We ran GW (G₀W₀@r²SCAN) on monoclinic Zr2La2O7 (space group C2/m, #12) and found that its calculated band gap is 5.6 eV.
We ran r2SCAN on triclinic PbSnCl4 (space group P-1, #2) and found that its calculated band gap is 3.3 eV.
When trigonal ZrTi2Sr3O9 (space group P-3m1, #164) ((0001) biaxial strain, ε = -2.4%) is calculated with PBEsol, the calculated band gap is 2.2 eV.
We ran PBEsol on tetragonal CoCu2I4 (space group I-42m, #121) and found that its calculated band gap is 0.4 eV.
When trigonal SnHf2Pb3O9 (space group P3m1, #156) is calculated with HSE06, the calculated band gap is 4.2 eV.
When monoclinic V2MgO6 (space group C2/m, #12) is calculated with HSE06, the calculated band gap is 4.3 eV.
We ran r2SCAN on orthorhombic PtK2S2 (space group Cmc2_1, #36) (P = 4 GPa) and found that its calculated band gap is 1.6 eV.
We ran HSE06 on tetragonal TaBa2O4 (space group I4/mmm, #139) (P = 6 GPa) and found that its calculated band gap is 0.0 eV.
When orthorhombic SnAuBa (space group Imm2, #44) is calculated with PBEsol, the calculated band gap is 0.0 eV.
When monoclinic Mg2SrCs2S4 (space group C2/m, #12) (+1.6% (001) biaxial strain, out-of-plane dimension fixed) is calculated with HSE06, the calculated band gap is 3.6 eV.
We ran rev-vdW-DF2 on orthorhombic BN (space group Fmm2, #42) and found that its calculated band gap is 3.4 eV. When BN (phase not stated) is measured, the band gap is 6.4 eV (300 K, indirect).
When tetragonal BiHfZn (space group P4/nmm, #129) is calculated with LDA, the calculated band gap is 0.0 eV.